Simulation summary

With GGA-PBEsol, we obtain for the band of the C-H stretch of CH bonded to two C and Mg (5 modes per cell) at the reacting site after the step O-SiMe3* + MgCp2 → O-Mg(C5H5)* + Si(C5H5)Me3 (earlier: SiMe3(NMe2) binds at O-H and loses NMe2 as HNMe2) on alpha-cristobalite SiO$_2$ (101) surface carrying 4.9 × 10¹⁴ single silanols/cm² (lateral cell size 1.6 nm²) (remark: the product may have lower forms) an average length of the stretching bonds of 1.092 Å.